Computed values

When a neutral As vacancy defect in Y10Ga3As3 in P-62m (supercell size: 32 atoms, reference: pure elements) is calculated with r2SCAN+D3(BJ), the formation energy is 4.78 eV.
When a neutral Hg vacancy defect in Cs2SnHg2Te4 in P-1 (supercell size: 36 atoms, reference: pure elements) is calculated with PBEsol (remark: doubtful: a reported test of magnetic order or of stability may not show what is said of it), the formation energy is 0.73 eV.
We ran r2SCAN+SOC on a neutral Ca-on-Sn antisite in CaLaAuSn in F-43m (supercell size: 32 atoms, reference: pure elements) (remark: doubtful) and found that its formation energy is 1.46 eV.
When a neutral Bi vacancy defect (12-fold site) in La7Bi3N2 in I4/mmm (supercell size: 24 atoms, reference: pure elements) is calculated with r2SCAN, the formation energy is 4.24 eV.
When neutral interstitial Cd in CdSn2S3 in Imm2 (supercell size: 30 atoms, reference: pure elements) is calculated with HSE06 (remark: doubtful: it includes the strain energy of another functional's geometry), the formation energy is 1.24 eV.
We ran r2SCAN on a neutral Sc-on-Mg antisite (next to 4 Mg and 4 Zn) in Mg2ScZn in F-43m (supercell size: 32 atoms, reference: pure elements) and found that its formation energy is -0.10 eV.
We ran r2SCAN+D3(BJ)-ATM on a neutral Al vacancy defect (site 2 of 3) in Ti2Cu3Al3 in Pmmm (supercell size: 32 atoms, reference: pure elements) and found that its formation energy is 2.56 eV.
When a neutral B interstitial defect in Ti2W in I4/mmm (supercell size: 27 atoms, chemical potential limit: Ti-rich) is calculated with PET-MAD-S 1.6 (machine-learned potential), the formation energy is -0.29 eV.
We ran r2SCAN+SOC on neutral interstitial P in In5GaP4Sb2 in C222 (supercell size: 24 atoms, reference: pure elements) (remark: doubtful) and found that its formation energy is 2.61 eV.
When a neutral Co vacancy defect in CoNiCu2 in P3m1 (supercell size: 36 atoms, reference: pure elements) is calculated with PET-OMat-S (machine-learned potential), the formation energy is 1.43 eV.
When a neutral O vacancy (next to 2 Hf and 1 W) in HfWO5 in C2/m (28-atom cell, from the pure elements) is calculated with r2SCAN, the formation energy is 5.52 eV.
When a neutral Pd vacancy defect (next to 8 Mg and 6 Pd) in Mg2ScPd3 in P4/mmm (supercell size: 48 atoms, reference: pure elements) is calculated with HSE06 (remark: doubtful: it includes the strain energy of another functional's geometry), the formation energy is 1.73 eV.
We ran PBEsol+D3(BJ) on a neutral O vacancy defect (site 3 of 4) in ordered Mg0.875Zn0.125O in P4/mmm (supercell size: 32 atoms, reference: pure elements) (remark: doubtful: it includes the strain energy of another functional's geometry) and found that its formation energy is 5.86 eV.
We ran r2SCAN+D4 on a neutral Cd vacancy defect (site 3 of 3) in Cd3Zn4S4Se3 in R3m (supercell size: 42 atoms, reference: pure elements) and found that its formation energy is 3.97 eV.
When a neutral Zn vacancy defect (site 1 of 2) in Zr4Zn3Al in P4/mmm (supercell size: 32 atoms, reference: pure elements) is calculated with HSE06 (remark: doubtful: it includes the strain energy of another functional's geometry), the formation energy is 2.06 eV.
When a neutral Si vacancy defect (4-fold site) in YNi3Si3 in I4/mmm (supercell size: 28 atoms, reference: pure elements) is calculated with PBEsol, the formation energy is 2.57 eV.
When a neutral Ga-on-Zn antisite in Ca2LaZn2Ga2 in R-3m (supercell size: 28 atoms, reference: pure elements) is calculated with PBEsol, the formation energy is -0.37 eV.
We ran PBEsol on a neutral Mn vacancy defect (11-fold site) in Mn7P4 in P-6m2 (supercell size: 33 atoms, chemical potential limit: P-rich) and found that its formation energy is 1.03 eV.
When a neutral Ba vacancy defect in BaCuN in P4_2/mmc (supercell size: 24 atoms, reference: pure elements) is calculated with r2SCAN, the formation energy is 3.85 eV.
When a neutral Ge vacancy in SiGeO4 in Cmmm (24-atom cell, from the pure elements) is calculated with WC (remark: doubtful: it includes the strain energy of another functional's geometry), the formation energy is 11.02 eV.
We ran LDA on a neutral Ge vacancy defect in Ti4Co7Ge6 in Im-3m (supercell size: 34 atoms, reference: pure elements) (remark: doubtful: it includes the strain energy of another functional's geometry) and found that its formation energy is 3.26 eV.
When a neutral Co-on-In antisite in ScCoCuIn in F-43m (32-atom cell, from the pure elements) is calculated with PBEsol, the formation energy is 0.89 eV.
When a neutral Ti-on-Al antisite (next to 10 Al and 2 Ti) in TiAl7 in Fm-3m (32-atom cell, Ti-rich) is calculated with r2SCAN, the formation energy is -1.09 eV.
We ran LAK on a neutral Ru vacancy defect in Ba2RuH6 in Fm-3m (supercell size: 36 atoms, reference: pure elements) (remark: doubtful: it includes the strain energy of another functional's geometry) and found that its formation energy is 6.19 eV.
We ran BEEF-vdW on a neutral Zn vacancy defect (site 6 of 8) in ordered ZnSe0.5Te0.5 in P3m1 (supercell size: 48 atoms, reference: pure elements) (remark: doubtful: it includes the strain energy of another functional's geometry) and found that its formation energy is 1.50 eV.
We ran PET-OMAD-S (machine-learned potential) on a neutral Nb-on-W antisite (site 3 of 3) in NbW3S3Se5 in P3m1 (supercell size: 36 atoms, reference: pure elements) (remark: doubtful: it includes the strain energy of another functional's geometry) and found that its formation energy is -1.05 eV.
We ran PBEsol on a neutral K vacancy in KBaCoH6 in F-43m (36-atom cell, from the pure elements) and found that its formation energy is 3.04 eV.
When a neutral P vacancy (site 1 of 2) in Ga5AlP2As4 in P3m1 (36-atom cell, from the pure elements) is calculated with WC (remark: doubtful: it includes the strain energy of another functional's geometry), the formation energy is 3.20 eV.
When a neutral Ge vacancy defect in ZrFe3Ge2 in P6_3/mmc (supercell size: 36 atoms, reference: pure elements) is calculated with PBEsol, the formation energy is 3.14 eV.
We ran OFR2 on a neutral O vacancy defect in SrW4O12 in Im-3m (supercell size: 34 atoms, reference: pure elements) (remark: doubtful: it includes the strain energy of another functional's geometry) and found that its formation energy is 5.58 eV.
We ran PET-OMat-S (machine-learned potential) on a neutral Pd-on-Nb antisite in Nb2Pd9Bi in P4/mmm (supercell size: 24 atoms, reference: pure elements) and found that its formation energy is 0.42 eV.
When a neutral Ga-on-Si antisite in BaGa3Si in I4mm (supercell size: 45 atoms, reference: pure elements) is calculated with HSE06 (remark: doubtful: it includes the strain energy of another functional's geometry), the formation energy is -0.44 eV.